First-principles data

Crystal & Symmetry & System & Functional & Remark & Highest zone-center phonon [cm⁻¹] \\
\hline
InAl$_{3}$SbAs$_{3}$ & P3m1, trigonal & -1.5% biaxial strain in the (10-10) plane & GGA-PBEsol & without LO-TO splitting & 374 \\
Zr$_{2}$CoAs$_{4}$ & P$\bar{4}$m2, tetragonal & - & GGA-PBEsol & without LO-TO splitting & 345 \\
CrNi$_{2}$ & P6$_{3}$/mmc, hexagonal & - & HSE & doubtful: the cell isn't fully relaxed; without LO-TO splitting & 292 \\
ZrCoCuZn & F-43m & - & MACE-MPA-0 (machine-learned potential) & without LO-TO splitting & 199 \\
cubic Laves phase LaIr$_{2}$ & - & on the lattice of NdIr2 & MACE-MPA-0 (machine-learned potential) & without LO-TO splitting & 199 \\
MgPtPdGe & Pmmm, orthorhombic & - & GGA-PBEsol & without LO-TO splitting & 287 \\
Al$_{2}$PSb & R3m, rhombohedral & +1.5% uniaxial strain along [0001] & MACE-MPA-0 (machine-learned potential) & without LO-TO splitting & 409 \\
YRuIr & Imma, orthorhombic & +3% biaxial strain in the (001) plane, other dimensions held & GGA-PBEsol & without LO-TO splitting & 205 \\
Bi$_{2}$GeO$_{5}$ & Cmc2$_{1}$, orthorhombic & - & r²SCAN & without LO-TO splitting & 855 \\
ZrHfNiSi3 & No. 38 & same cell size and shape as ZrTiNiSi3 & r²SCAN & without LO-TO splitting & 416 \\
Ca$_{2}$PtGaN & P4/mmm, tetragonal & - & vdW-DF-cx & without LO-TO splitting & 719 \\
Ru$_{2}$AlNi & Pmm2, orthorhombic & - & GGA-PBEsol & without LO-TO splitting & 342 \\